Simulation summary

* CuMgO2 (space group P3m1): DFT (PBEsol) calculated electronic band gap 0.00 eV
* Pb2SSe (space group P3m1): r2SCAN meta-GGA volume per atom 34.2 Å3/atom
* Cd3Se2Te (space group Cmc2_1), under biaxial strain of +1% in the (010) plane: HSE06@PBE calculated electronic band gap 1.04 eV
* WTi (space group Cmmm): DFT-LDA electronic DOS in a window of about ±0.2 eV centered on the Fermi energy 1.308 states/eV per atom, Fermi-surface average of vF 4.305 10⁵ m/s
* W2CoTa (space group F-43m), under biaxial strain of +3% in the (001) plane: EAM (force field) (remark: not the ground state) ΔE vs. the undeformed cell 22.34 meV/atom, average in-plane normal stress (+ tensile, − compressive) 7.696 GPa
* Zn2MgO3 (space group P-3m1): SevenNet-0 (machine-learned potential) volume per atom 10.0 Å3/atom
* NiCo2Si6 (space group I4/mmm): DFT (PBEsol) length of lattice vector a 3.766 Å, c 15.98 Å, ρ 5.056 g/cc, average nearest-neighbor distance ⟨dNN⟩ 2.293 Å, shortest Ni–X distance (X in the first shell) 2.325 Å, maximum first-shell bond length around nickel 2.325 Å
* Mn12V3Hf (space group Pmm2): DFT (PBE) magnetization M 0.48 μ_B/atom
* AlB2N3 (space group Amm2): DFT-LDA volume per atom 9.5 Å3/atom
* SnZnO2 (space group P4mm): GLLB-SC (remark: doubtful) harmonic mean of the directional hole effective masses 0.913 m₀
* Ga3In2NAs4 (space group R3m): DFT (PBEsol) formation energy -0.06 eV atom⁻¹
* wurtzite AlN (space group P63mc), +0.75% biaxial strain in the (0001) plane: DFT (PBE) calculated min. direct gap 3.905 eV [lab value: unstrained AlN (adamantine, P63mc): band gap = 6.2 eV (300 K)]
* SnGe7Se8 (space group Cm), under biaxial strain of +0.8% in the (001) plane: r2SCAN+rVV10 volume per atom 24.5 Å3/atom
* VNbCN (space group P4/mmm): DFT (PBEsol) electronic DOS in a window of about ±0.2 eV centered on the Fermi energy 0.554 states/eV per atom, Fermi-surface average of vF 5.273 10⁵ m/s
* InAuMg2 (space group Pmm2), under biaxial strain of -2% in the (010) plane: PET-OMat-S (machine-learned potential) volume per atom 20.5 Å3/atom
* YSc4AlN6 (space group Cm): SevenNet-0+D3(BJ) (machine-learned potential) bulk modulus B0 211 GPa
* VLaNaO4 (space group I4mm), +1.8% shear, axes [001] and [100]: DFT (PBE) average nearest-neighbor distance ⟨dNN⟩ 2.049 Å, shortest O–X distance (X in the first shell) 1.842 Å, maximum first-shell bond length around oxygen 2.336 Å
* Si4GeC3 (space group Cm), uniaxial [010] strain of -1.5%: DFT (PBE) volume per atom 12.7 Å3/atom
* SnSSe, nanosheet: DFT (PBEsol) formation energy -0.38 eV atom⁻¹
* Se (space group P3121): PET-MAD-S 1.6+D3(BJ) (machine-learned potential) (remark: doubtful: it relaxed to a cell whose proportions differ from the given one's by over 8%) softest optical mode frequency at q = 0 (negative if unstable) 94.50 1/cm
* BaCa2Sb2 (space group P-3m1): DFT (PBE) calculated electronic band gap 1.21 eV
* SnHfMg2O6 (space group P4/mmm): DFT (PBE) volume per atom 13.3 Å3/atom
* Ge2Ga2Te5 (space group P-3m1): r2SCAN+rVV10 electronic DOS in a window of about ±0.2 eV centered on the Fermi energy 0.338 states/eV per atom
* W3TaS8 (space group Pmm2): GFN1-xTB (tight binding) electronic DOS in a window of about ±0.4 eV centered on the Fermi energy 0.288 states/eV per atom
* VMnSr2O6 (space group Fm-3m): DFT (PBEsol) (remark: doubtful) formation energy -2.66 eV atom⁻¹
* TiZrBa2O6 (space group Pmm2): SevenNet-0+D3(BJ) (machine-learned potential) formation energy -3.28 eV atom⁻¹
* Ru3NbO8 (space group R-3), uniaxial [1-100] strain of -3.6%: MACE-MPA-0 (machine-learned potential) ΔE vs. the undeformed cell 8.818 meV/atom, uniaxial stress (tension positive) -7.652 GPa
* tetragonal LiH2N: r2SCAN+D4 harmonic mean of the directional hole effective masses 4.074 m₀
* AlGa2N3 (space group P3m1): DFT (PBEsol) softest optical mode frequency at q = 0 (negative if unstable) 121.5 1/cm, mean high-frequency relative permittivity 5.403, zero-frequency electronic refractive index (directional average) 2.324, birefringence Δn (ne − no) -0.006
* Ti2Nb3N5 (space group I4/mmm): DFT (PBE) electronic DOS in a window of about ±0.2 eV centered on the Fermi energy 0.433 states/eV per atom
* wurtzite InAs, under biaxial strain of -0.5% in the (0001) plane: DFT (PBEsol) ε⊥ (normal to the (0001) plane) 0.285 %
* WGeSi (space group I4mm), at 3 GPa: PET-OMat-S (machine-learned potential) (remark: without LO-TO splitting) ω_max(Γ) 357 1/cm